First-principles data

NaZn2BO3F2 (R32, no. 155), at p = 5 GPa
functional: optB88-vdW
calculated VBM–CBM gap: 3.10 eV

Ruddlesden-Popper Sr2ZrO4, +0.5% [110] uniaxial strain
functional: HSE06@PBE
calculated VBM–CBM gap: 5.12 eV

MoPtS4 (P-3m1, no. 164)
functional: rVV10
calculated VBM–CBM gap: 0.00 eV

hexagonal HfB2, -0.8% [0001] uniaxial strain
functional: r²SCAN
calculated VBM–CBM gap: 0.00 eV
observed: unstrained HfB2 (P6/mmm): band gap = 0 eV (a metal, no gap)